Simulation summary

compound & symmetry & method & Re(ε) at 633 nm & imaginary part of the dielectric function at 633 nm \\
\hline
Mg3WN3 & Cmcm, No. 63 & r²SCAN & 8.7 & 6.4 \\
La4MgRu & F-43m, No. 216 & r²SCAN & -9.0 & 22 \\